DFT results

Al3PdNb2 (P6_3/mmc, no. 194), (10-10) facet, film thickness 9.0 Å
functional: vdW-DF-C09
work function: 3.86 eV

Zn2Au2Ba3As4 (P-3m1, no. 164), cadmium substitutional on gold (Cd_{Au}), 1 out of 6
functional: r2SCAN meta-GGA
lattice constant a: 4.498 Å
lattice constant c: 16.68 Å
mean distance from the doped site to its 3 nearest neighbours: 2.625 Å
change in volume per atom: 0.904 %

K4Na2AsBi (P-6m2, no. 187), tellurium substitutional on arsenic (Te_{As}), 1 out of 4
functional: HSEsol
net spin moment of the cell: 1 μB
largest spin moment on one atom: 0.009 μB

ScSrAs (I4/mmm, no. 139)
functional: DFT (PBEsol)
bulk modulus: 52 GPa